Ti8Si (space group I4/mmm) was studied in PET-OMat-S (machine-learned potential), where its heat of formation equals -0.17 eV per atom.

SrMg4AgZn2 (space group R-3m) was studied in r2SCAN+SOC, where its heat of formation equals -0.08 eV per atom.

Ti3W4 (space group Fmm2) was studied in DFT-r2SCAN, where its heat of formation equals 0.01 eV per atom.

Ba5Sr2 (space group R-3m) was studied in SevenNet-0 (machine-learned potential), where its heat of formation equals 0.00 eV per atom.